{"compound": "CuBeSe2", "space_group": "I-42d", "method": "PET-OMat-S (machine-learned potential)", "B_0 [GPa]": 70}
{"compound": "NbNi7", "space_group": "P-6m2", "method": "DFT (r2SCAN)", "B_0 [GPa]": 226}
{"compound": "NbCu7", "space_group": "Fm-3m", "method": "PET-OMat-S (machine-learned potential)", "B_0 [GPa]": 137}
{"compound": "Na3TaSe4", "space_group": "I-42m", "method": "GAM", "B_0 [GPa]": 19}
{"compound": "Sr2Rh2GeSi", "space_group": "P4mm", "method": "PET-OMat-S (machine-learned potential)", "B_0 [GPa]": 54}
{"compound": "TiNb2Si2C5", "space_group": "P3m1", "method": "PET-OMat-S (machine-learned potential)", "B_0 [GPa]": 181}
{"compound": "MgCdSeTe", "space_group": "R3m", "method": "PET-MAD-S 1.6 (machine-learned potential)", "B_0 [GPa]": 42}
{"compound": "Au2GaGe2", "space_group": "Cmc21", "method": "SevenNet-l3i5 (machine-learned potential)", "B_0 [GPa]": 64}
{"compound": "Eu", "space_group": "P63/mmc", "method": "DFT (r2SCAN)", "B_0 [GPa]": 17, "measured": "Eu (Im-3m): bulk modulus 8.3 GPa"}
{"compound": "Rh3CuAl4", "space_group": "P4/mmm", "method": "DFT (PBEsol)", "B_0 [GPa]": 189}
{"compound": "Nb2WSiGe5", "space_group": "C2", "method": "DFT (PBEsol)", "B_0 [GPa]": 174}
{"compound": "TaCo", "space_group": "Immm", "method": "DFT (PBEsol)", "B_0 [GPa]": 249}
{"compound": "Pt5Pd7", "space_group": "Cm", "method": "EAM (force field)", "B_0 [GPa]": 254}
{"compound": "Sc3Ag2In", "space_group": "P4/mmm", "system": "in the Sc3Zn2In lattice", "method": "PET-OMat-S (machine-learned potential)", "B_0 [GPa]": 93}
{"compound": "silicon monotelluride (SiTe)", "space_group": "Cmc2_1", "system": "initial structure: P21", "method": "BEEF-vdW", "B_0 [GPa]": 18}
{"compound": "Li3AgCl4", "space_group": "R3m", "method": "WC", "B_0 [GPa]": 27}
{"compound": "ordered Sn0.25Ge0.125Si0.625", "space_group": "Ima2", "method": "PET-MAD-S 1.6 (machine-learned potential)", "B_0 [GPa]": 69}
{"compound": "magnesium hexafluorostannate (MgSnF6)", "space_group": "R-3", "method": "SevenNet-0 (machine-learned potential)", "B_0 [GPa]": 18}
{"compound": "Ba3Ag2P4", "space_group": "C2/m", "method": "DFT (PBEsol)", "B_0 [GPa]": 62}
{"compound": "Y5Ti3N8", "space_group": "I4/mmm", "system": "C2/m atomic arrangement with 58% mixed pairs", "method": "SevenNet-0 (machine-learned potential)", "B_0 [GPa]": 180}
{"compound": "Sr2ZnH6", "space_group": "P-3m1", "method": "DFT (PBEsol)", "B_0 [GPa]": 54}
{"compound": "C6H6Ga2F2O4", "space_group": "P-1", "method": "rVV10", "B_0 [GPa]": 23}
{"compound": "CaLaCuS3", "space_group": "Cmcm", "method": "MACE-MPA-0 (machine-learned potential)", "B_0 [GPa]": 49}
{"compound": "VFePdNi", "space_group": "P2/m", "method": "SevenNet-0 (machine-learned potential)", "B_0 [GPa]": 176}
{"compound": "ScAuCd", "space_group": "P4/mmm", "method": "DFT (PBEsol)", "B_0 [GPa]": 102}
{"compound": "LiVPtZn", "space_group": "F-43m", "system": "in the LiNbPtZn lattice", "method": "PET-OMat-S (machine-learned potential)", "B_0 [GPa]": 80}
{"compound": "MgIn2Se2S2", "space_group": "C2", "method": "MACE-MPA-0+D3(BJ) (machine-learned potential)", "B_0 [GPa]": 37}
{"compound": "CsCuSe", "space_group": "P63/mmc", "method": "PET-OMAD-S (machine-learned potential)", "B_0 [GPa]": 40}
{"compound": "Cd2MgSSe2", "space_group": "P-3m1", "method": "DFT (PBEsol)", "B_0 [GPa]": 73}
{"compound": "FeCo3Al2", "space_group": "P4/mmm", "method": "DFT (PBEsol)", "B_0 [GPa]": 199}
{"compound": "Cr7Ga3", "space_group": "C2/m", "method": "DFT (r2SCAN)", "remark": "doubtful", "B_0 [GPa]": 90}
{"compound": "Sc3PtAu2", "space_group": "P4/mmm", "system": "on the lattice of Sc3PtNi2", "method": "MACE-MPA-0 (machine-learned potential)", "B_0 [GPa]": 226}